First-principles data

Compound & Space group & Functional & Result \\
\hline
C4H4O4Pb & P2_1/c & r²SCAN+SOC & spin splitting ΔEVB 0.00 meV; valence-band spin-splitting strength αv 0.00 eV Å; conduction-band spin splitting Δc 0.00 meV; spin-splitting strength α in the conduction band 0.00 eV Å \\
(H3O)Cl·5H2O & Pbcm & r²SCAN+SOC & spin splitting ΔEVB 0.00 meV; valence-band spin-splitting strength αv 0.00 eV Å; conduction-band spin splitting Δc 0.00 meV; spin-splitting strength α in the conduction band 0.00 eV Å \\
Zn2MoO7Se & P2_1 & r²SCAN+SOC & spin splitting ΔEVB 3 meV; conduction-band spin splitting Δc 3 meV; spin-splitting strength α in the conduction band 0.09 eV Å \\
K3Sb7O9S3 & P6_3 & r²SCAN+SOC & spin splitting ΔEVB 5 meV; conduction-band spin splitting Δc 50 meV \\